Simulation summary

Crystal	Symmetry	Functional	Result
monoclinic AlNbO$_4$	C2/m	DFT (PBE)	mean bond length at the Nb site for 6-fold coordination 2.031 Å
TaNbMo$_2$O$_8$	P-1	DFT (PBE)	mean bond length at the Nb site for 6-fold coordination 2.059 Å
TiNb$_2$C$_3$	Immm	DFT (PBEsol)	mean bond length at the Nb site for 6-fold coordination 2.209 Å
Nb$_3$WO$_8$	C2/m	r2SCAN meta-GGA	mean bond length at the Nb site for 6-fold coordination 2.057 Å
HfZr$_4$Nb$_2$N$_7$	C2/m	DFT (PBE)	mean bond length at the Nb site for 6-fold coordination 2.274 Å
Ta$_3$Nb$_3$As$_2$P$_4$	Cm	DFT (PBEsol)	mean bond length at the Nb site for 6-fold coordination 2.547 Å; mean bond length at the Ta site for 6-fold coordination 2.550 Å
HfNb$_2$C$_3$	Immm	DFT (PBEsol)	mean bond length at the Nb site for 6-fold coordination 2.243 Å
Li2TaNbO6	C2	DFT (PBE)	mean bond length at the Nb site for 6-fold coordination 2.003 Å; mean bond length at the Ta site for 6-fold coordination 2.004 Å
TaNb$_2$VP$_4$	Cm	DFT (PBEsol)	mean bond length at the Nb site for 6-fold coordination 2.505 Å; mean bond length at the V site for 6-fold coordination 2.422 Å
TiNbC$_2$	P2/m	r2SCAN meta-GGA	mean bond length at the Nb site for 6-fold coordination 2.218 Å
TiNbVTaO$_8$	Pm	r2SCAN meta-GGA	mean bond length at the Nb site for 6-fold coordination 2.043 Å; mean bond length at the V site for 6-fold coordination 2.031 Å
TaNbN$_2$	Pc	r2SCAN meta-GGA	mean bond length at the Nb site for 6-fold coordination 2.234 Å; mean bond length at the Ta site for 6-fold coordination 2.231 Å
HfTiNb$_2$O$_8$	C222	DFT (PBE)	mean bond length at the Nb site for 6-fold coordination 2.029 Å
SrTa2NbC6	Cm	DFT (PBE)	mean bond length at the Nb site for 6-fold coordination 2.262 Å; mean bond length at the Ta site for 6-fold coordination 2.232 Å
TaNb$_3$AsP$_3$	Cm	r2SCAN meta-GGA	mean bond length at the Nb site for 6-fold coordination 2.563 Å; mean bond length at the Ta site for 6-fold coordination 2.556 Å